Task: estimate the RPBE//rev-vdW-DF2 result for atomic H adsorbed on Al/Ni-terminated NiAl(110) precovered with 8.5 CO per nm² (in-plane cell area 0.94 nm²) (remark: the same calculation in rev-vdW-DF2 missed its lab check on clean surfaces).
Answer: formation energy (against H2(g)) 0.30 eV and change in adsorption energy from the clean surface (positive if weaker) 0.47 eV

Q: What does PBEsol ΔSCF on r2SCAN+rVV10 geometries give for an O atom (in C2H3O2; bonded to C, and to Hf of the surface; one of 2 alike) of reacted acetic acid (split into C2H3O2 (on Hf) and H (on O)) on clean (-111) face of HfO₂ in the monoclinic phase (θ = 0.76 nm⁻²) (remark: its lab check passed, but had no case like this; other products may be lower)?
A: The core-level O 1s binding energy (from the vacuum level of the adsorbate-free surface, calibrated to one measured line) is 537.33 eV and the core-level O 1s binding-energy shift (relative to the substrate's own line) is 1.68 eV.

Task: estimate the r2SCAN-D4//PBE0-D3(BJ) result for the gas-phase reaction AlMe2(SiH3) → AlMe(SiH3) + Me (remark: not checked against measurements).
Answer: bond dissociation enthalpy at 298 K 311.8 kJ/mol

Q: What does HSE give for monoclinic (P21/c) ZrO2 with Y on 12.5% of the cation sites and compensating vacancies on 3.12% of the O sites, with the dopants filling adjacent cation planes in turn, normal to the polar phase's c axis (stress-free, Zr28Y4O62 cell) (remark: not checked against measurements)?
A: The theoretical band gap (counting any defect levels) is 5.19 eV.